DFT results

bare Ir(111) surface, band of the antisymmetric C-H stretch of CH3 bonded to N (the 2nd highest in wavenumber of 3 such; 8 modes per cell) at the reacting site after the step Hf(NMe2)4 → Hf(NMe2)3* + NMe2*, supercell cross-section 1.0 nm² | rev-vdW-DF2 (remark: such values missed their lab check in r2SCAN+rVV10; the product may have lower forms) | harmonic vibrational frequency (intensity-weighted average): 2929 cm⁻¹
α-cristobalite SiO2(101) with 4.9 single silanols per nm², band of the rock of CH3 bonded to Al (mixed with the motion of the slab's own bonds; antisymmetric Al-O stretch of O bonded to two Al and C; the lower in wavenumber of 2 such; 6 modes per cell) at the reacting site after the step O-SiMe3* + [AlMe2(OiPr)]2 → O-Al2Me3(OiPr)2* + SiMe4 (earlier: SiMe3(NMe2) binds at O-H and loses NMe2 as HNMe2), 1.6 nm² cell | r2SCAN+rVV10 (remark: not checked against measurements; the product may have lower forms; less sure, as it couples to atoms that were held) | out-of-plane IR intensity per cell: 24 km/mol